DFT results

ZnW₂Ti₃ (space group P4/mmm, no. 123) was studied in r2SCAN, where its E_f equals 0.0 eV per atom.
The (101) surface of LiBa2GaP2H2 (space group P-4m2) was studied in r2SCAN (remark: may be polar), where its E_surf equals 0.7 J m-2.
LaSbSiO₆ (space group P6₃22, no. 182) was studied in Boltzmann equation in r²SCAN, where its relative coherence contribution to the lattice thermal conductivity at 300 K (BTE, r2SCAN) equals 2.15 %, its anisotropy factor κ_lat(max)/κ_lat(min) at T = 300 K from the BTE with the r2SCAN meta-GGA equals 1.12, its minimum over directions of the r2SCAN lattice thermal conductivity (LTC) at 300 K equals 10.4 W/mK, its average phonon broadening relative to mode frequency at 300 K from the BTE with the r2SCAN functional equals 0.92 % and its r2SCAN BTE lattice thermal conductivity at 300 K, averaged over x, y and z equals 11.27 W/mK.
Within r2SCAN, the (105) facet of Ga₃Cu₆Co (space group P4/mmm, no. 123) is found to have a work function Φ of 4.7 eV.